With r²SCAN+rVV10, we obtain for a free-standing (100) film of 8 cation layers cut from tetragonal (P42/nmc) ZrO2 (indexed on a 3.6 × 3.6 × 5.2 Å cell, with 1 HF taken up on each face per 37 Å² cell) (remark: not checked against measurements) a change from the bulk in the spacing between cation layers 1 and 2 (counted from the surface, mean of both faces) of -18.1 %, a change from the bulk in the spacing between cation layers 2 and 3 (counted from the surface, mean of both faces) of 13.6 %, a change from the bulk in the spacing between cation layers 3 and 4 (counted from the surface, mean of both faces) of -8.1 % and a change from the bulk in the spacing between cation layers 4 and 5 (counted from the surface, mean of both faces) of 7.9 %.
Calculations on a Pca2_1 HfO2 (100) slab in vacuum (8 cation layers) (c-axis polarization, substitution of 2 F for one O on both sides of the slab (2 per side, cell area 25 Å²)) with r²SCAN+rVV10 (remark: not checked against measurements) yield a change from the bulk in the spacing between cation layers 1 and 2 (counted from the surface, mean of both faces) of 0.9 %, a change from the bulk in the spacing between cation layers 2 and 3 (counted from the surface, mean of both faces) of 0.0 %, a change from the bulk in the spacing between cation layers 3 and 4 (counted from the surface, mean of both faces) of 0.0 % and a change from the bulk in the spacing between cation layers 4 and 5 (counted from the surface, mean of both faces) of 0.0 %.
Calculations on a vacuum-separated Hf0.5Zr0.5O2 (001) slab containing 5 cation planes and constructed from the nonpolar orthorhombic structure (space group Pbcn) (hkl relative to a 5.0 Å × 5.7 Å × 5.2 Å cell, alternating Hf and Zr cation planes, unpassivated) with r²SCAN+rVV10 (remark: this method missed its lab check) yield a change from the bulk in the spacing between cation layers 1 and 2 (counted from the surface, mean of both faces) of -1.1 % and a change from the bulk in the spacing between cation layers 2 and 3 (counted from the surface, mean of both faces) of 0.6 %.